compound, symmetry, system, functional, result, measured
Ba2SrCaS4, P2/m, -, HSE06, calculated minimum direct energy gap 3.163 eV, -
AlB2N3, #115, at 3 GPa, GLLB-SC, calculated minimum direct energy gap 5.298 eV, -
ordered MgS0.5Se0.5, #115, under uniaxial strain of -1.2% in the [001] direction, MGGAC, calculated minimum direct energy gap 4.168 eV, -
GaBP2, P-4m2, +1.6% uniaxial strain along [100], HSEsol, calculated minimum direct energy gap 1.265 eV, -
MgSiO3 post-perovskite, #63, under uniaxial strain of +1% in the [010] direction, HSE06, calculated minimum direct energy gap 6.926 eV, "unstrained MgSiO3 (enstatite, Pbca): band gap 8.8 eV (300 K, normal-incidence specular reflectance)"
Ga5AlP4Sb2, #25, "(001) biaxial strain, ε = +0.75%", HSE06, calculated minimum direct energy gap 1.059 eV; E_strain 1.005 meV per atom; mean in-plane normal stress in the tension-positive convention 0.921 GPa, -
NaCdP, #216, constrained to the NaCdAs lattice, HSE06, calculated minimum direct energy gap 0.563 eV, -
Cd4S3Te, Cm, -1.5% uniaxial strain along [100], HSEsol+SOC, calculated minimum direct energy gap 1.177 eV; E_strain 0.896 meV per atom; applied uniaxial stress (σ > 0 for tension) -0.706 GPa, -